First-principles data

AlS (R3m), temperature: 500 by r²SCAN+D4 -> lattice thermal conductivity along the most conductive direction at 500 K (BTE, r2SCAN) 32.52 W m-1 K-1, lattice contribution to the thermal conductivity at 500 K (directional average, single isotope per element, r2SCAN + BTE) 22.35 W m-1 K-1, Γ$_{4ph}$/Γ$_{total}$ of heat-carrying phonons at 500 K (r2SCAN, BTE) 16.5 %, cutoff MFP giving half of the total lattice thermal conductivity at 500 K by the BTE with the r2SCAN meta-GGA 61.2 nm, phononic thermal conductivity κ$_{ph}$ parallel to the crystallographic a axis at 500 K from the BTE at the r2SCAN level 32.52 W m-1 K-1, κ$_{ph}$(500 K) parallel to b from the Peierls–Boltzmann equation at the r²SCAN level 32.52 W m-1 K-1